Computed values

| Crystal | Space group | System | Method | Mean outward relaxation of the nearest neighbours around the defect [angstrom] | Maximum host-atom displacement Δr_max [angstrom] |
|---|---|---|---|---|---|
| RuNiAl2 | P4/mmm | neutral Al vacancy, 32-atom cell | DFT-PBEsol | -0.021 | 0.056 |